DFT results

[r2SCAN+rVV10] ZrCp(NMe2)3 adsorbed on chlorinated rutile TiO2(110), with 2.6 terminal Cl and 2.6 bridging Cl per nm², molecular adsorbate, areal density 0.87 nm⁻² (remark: the gap nearly closes, so it's sensitive to the cell and method): shortest nonbonded distance from adsorbate C to surface Ti = 3.30 Å, largest change in Zr-N bond length on adsorption = 0.056 Å, largest change in Zr-C bond length on adsorption = -0.050 Å
[r2SCAN+rVV10] CO adsorbed on TiN(111) with a full monolayer of O at the next N lattice sites and 1/3 ML H bonded to the O, molecular adsorbate, areal density 1.08 nm⁻² (remark: an idealized termination): shortest nonbonded distance from adsorbate C to surface Ti = 3.52 Å, largest change in C-O bond length on adsorption = 0.001 Å